Calculated properties

Ni3SeS (space group R3), 1 + 1 superlattice; LDA; energy of formation: -0.44 eV/atom
MoWSe₂S₂ (space group P3m1, trigonal), 4 + 4 superlattice; rev-vdW-DF2 (remark: doubtful: it includes the strain energy of another functional's geometry); energy of formation: -0.79 eV/atom
Ta3Nb3As2P4 (space group Pmm2), 2 + 2 superlattice; SevenNet-0 (machine-learned potential); energy of formation: -0.79 eV/atom
Sr₂Ba₂TeSe₃ (space group P4mm, tetragonal), 2 + 2 superlattice; PBE; energy of formation: -1.94 eV/atom
Ni₂Co₂SiGe₃ (space group Pm, monoclinic), 1 + 1 superlattice; PET-OMat-S (machine-learned potential); energy of formation: -0.31 eV/atom
Pt₂SrBaAs₂ (space group P3̄m1, trigonal), 1 + 1 superlattice; PBEsol (remark: doubtful: it includes the strain energy of another functional's geometry); energy of formation: -0.99 eV/atom
In₂AlGaAs₂Bi₂ (space group Pmm2, orthorhombic), 2 + 2 superlattice; r2SCAN (remark: doubtful: it includes the strain energy of another functional's geometry); energy of formation: -0.18 eV/atom
ordered Hf₀.₅Zr₀.₅Co₂ (space group F4̄3m, cubic), 1 + 1 superlattice; vdW-DF2; energy of formation: -0.31 eV/atom
half-Heusler TiPtGe (space group F-43m); LDA; energy of formation: -0.91 eV/atom
PbBr2, sheet; MACE-MPA-0 (machine-learned potential) (remark: doubtful: it includes the strain energy of another functional's geometry); energy of formation: -1.10 eV/atom
Sn₂BiLiO₆ (space group R3, rhombohedral); PBEsol; energy of formation: -1.61 eV/atom
ZnHgSeS (space group P3m1, trigonal), 3 + 3 superlattice; MACE-MPA-0 (machine-learned potential); energy of formation: -0.42 eV/atom
MgZnCd2O4 (space group P-4m2), 2 + 2 superlattice; SevenNet-0 (machine-learned potential); energy of formation: -1.53 eV/atom
GaAlPSb (space group Pm, monoclinic), 1 + 1 superlattice; LDA; energy of formation: -0.27 eV/atom
ordered In₀.₅Ga₀.₅Sb (space group P3m1, trigonal), 2 + 2 superlattice; PBEsol; energy of formation: -0.06 eV/atom
Cu₃Te₂ (space group P4mm, tetragonal); PBEsol; energy of formation: -0.04 eV/atom